When HfScLaBaO6 (space group F-43m) is calculated with r²SCAN, the net magnetic moment μ is 0.00 μB per atom.